Compound, System, Method, Remark, Average a-axis dynamical effective charge of zirconium [e], Site-averaged b-axis Born effective charge of zirconium [e], Average dynamical effective charge of zirconium in the c direction [e], Average a-axis dynamical effective charge of oxygen [e], Site-averaged b-axis Born effective charge of oxygen [e], Average dynamical effective charge of oxygen in the c direction [e]
perovskite SrZrO3 with 4 Sr replaced by Ba in a supercell of 8 formula units, "one quasi-random cell, stress-free, space group Pmm2, pseudocubic axes a ≤ b ≤ c", PBEsol on r2SCAN+rVV10 geometries, not checked against measurements, 6.00, 6.00, 6.06, -2.86, -2.87, -2.92